hybrid DFT (HSE06) predicts that a Ru_Zr center in monoclinic ZrO₂ (P2₁/c, No. 14) (charge -1, spin 1/2, about C1 symmetry, nucleus: Zr with 7 O at 2.05 to 2.29 Å, 3.33 Å from the atom with the most spin) (remark: hardly checked against measurements for such a metal; the isotropic part lacks core polarization) has a ⁹¹Zr anisotropic hyperfine coupling constant b (A∥ = a + 2b) of -0.70 MHz.